Simulation summary

VPO5 [P21/m] / r2SCAN / density: 3.20 g/cm3 / decomposition energy (negative if stable): 166 meV atom⁻¹ / cohesive energy (E_coh): 5.45 eV/atom
AlCo₄Fe₂Ge [Amm2, No. 38], ISPIN = 1 / r2SCAN / density: 8.64 g/cm3 / cohesive energy (E_coh): 4.20 eV/atom / Fermi-level density of states: 1.825 per eV per atom